crystal  system  method  remark  result
Ga vacancy near the GaAs(110)/HfO2 interface  7.1 Å into the GaAs from interface 2, the lower (110) face of GaAs against HfO2, at a site bonded to 4 As  hybrid DFT (HSE06)  one site in one model; this method missed its lab check  vertical charge transition level above the GaAs VBM (charge -2 → -3) 0.96 eV; structural relaxation energy after vertical charging, q = -2 to q = -3 0.30 eV; vertical charge transition level above the GaAs VBM (charge -3 → -2) 0.49 eV; structural relaxation energy after vertical charging, q = -3 to q = -2 0.17 eV; mass-weighted distortion ΔQ (-2/-3) 3.2 amu^½ Å
V_As near the Al2O3/GaAs(001) interface (Ga-terminated GaAs)  1.7 Å into the GaAs from interface 1, the upper cation-terminated (001) face of GaAs against Al2O3, at a site bonded to 4 Ga  hybrid DFT (HSE06)  one site in one model; a metastable level; the defect moves or rebonds away from this site; includes a wider rearrangement of the stack; not converged with the cell's size; this method missed its lab check; includes rebonding  vertical charge transition level above the GaAs VBM (charge 0 → -1) 1.32 eV; structural relaxation energy after vertical charging, q = 0 to q = -1 0.41 eV; vertical charge transition level above the GaAs VBM (charge -1 → 0) 0.29 eV; structural relaxation energy after vertical charging, q = -1 to q = 0 0.62 eV; mass-weighted distortion ΔQ (0/-1) 40.7 amu^½ Å